Computed values

| crystal | space group | theory | cell volume per atom [A^3/atom] |
|---|---|---|---|
| Ta4Mo4NiSe | P4/nmm | r²SCAN+rVV10 | 16.4 |